B2 YbZn (Pm-3m), Al substituting for Zn, 1 in 16 by r²SCAN → energy of substitution 0.0 eV
Mo2Cr3Fe (R-3m), Cr_Fe^0, supercell size: 24 atoms by GGA-PBEsol → mean outward NN displacement Δr around the defect 0.006 Å, largest displacement of a host atom 0.015 Å
Bi2Si3O9 (P63/m), Fe_Si, on 1 of 6 sublattice sites by r²SCAN → net spin magnetisation per cell 4 Bohr magnetons, highest spin moment of any atom 3.077 Bohr magnetons
TaMo2BC (Pmc21) by HSE (remark: doubtful: it includes the strain energy of another functional's geometry) → formation energy -0.1 eV per atom
Ta2ZnBr6 (C2/m) by r2SCAN+D3(BJ) → V/N 24 Å^3/atom
Np2Pt2In (P4/mbm), (100) slab, 7.6 Å slab by vdW-DF2 (remark: not the ground state) → work function φ 3.7 eV
Y2ScGa2 (P4/mbm), V_Ga^0, pure-element reservoirs, 30-atom supercell by r²SCAN → formation energy 2.3 eV
RbKAuAs (Ama2), (110) slab, 9.7 Å slab by r²SCAN → ionization potential 1.7 eV